formula, system, method, remark, result
amorphous indium-gallium oxide (1:1 In:Ga), "O atom (neighbours Ga at 1.94 Å (which has 3 O), In at 2.13 Å (5 O), In at 2.17 Å (6 O); 2.64 Å from the defect) at an O vacancy holding one H (charge -1; as H on metal; the missing O was bonded to 2 In and 2 Ga; nearest metals Ga at 1.9 Å, In at 2.1 Å, In at 2.2 Å, Ga at 2.3 Å and Ga at 3.6 Å)", LAK ΔSCF on r2SCAN geometries, "not checked against measurements; a learned potential made the glass; metals trap two of the electrons, and in HSE06 such forms are almost never as stable as charge +1; without the cell's charged background, about 0.2 eV higher per unit of positive charge", ΔEB(O 1s) with respect to the pristine-film O average -1.20 eV
hydroxylated hexagonal La₂O₃(0001) with a surface OH concentration of 10.0 × 10¹⁴ cm⁻², "surface O atom (bonded to 2 H and 2 La; donating an H bond to O; 0.1 Å above the adsorbate-free surface's top heavy atom) beside reacted SiMe3Cl (split into C3H9Si (on O) and Cl (on La)), coverage 0.83 per nm²", PBEsol ΔSCF on r2SCAN+rVV10 geometries, "its lab check passed, but had no case like this; one of several forms of this termination; the surface is metastable, as it has a lower form; the substrate's O line converged slowly; other products may be lower; a little less sure, as it converged slowly", O 1s chemical shift referenced to the substrate's own O 1s line 4.35 eV